PBE+D3(BJ) run on InGaS2, sheet, +1.5% uniaxial strain in its plane, at right angles to a shortest lattice vector (remark: doubtful) finished: IP = 6.15 eV
r²SCAN run on GeSb2S4, two-dimensional crystal, biaxial in-plane strain ε = +0.5% (remark: doubtful) finished: IP = 5.11 eV
PBE run on Al4N3Cl3, sheet, on the lattice of Ga4N3Cl3 (remark: doubtful) finished: IP = 6.72 eV
HSE06@PBE run on InTe, sheet finished: IP = 5.81 eV
LDA run on AuHO2, two-dimensional crystal, ε = +1.5% along the shortest lattice translation, zero transverse strain (remark: doubtful) finished: IP = 6.18 eV
r²SCAN run on arsenic trisulfide (As2S3), two-dimensional crystal finished: IP = 5.90 eV
HSE06@PBE run on tungsten disulfide (WS2), two-dimensional crystal, biaxial in-plane strain ε = +3% finished: IP = 5.74 eV
HSE06 run on GeNBr, two-dimensional crystal finished: IP = 7.26 eV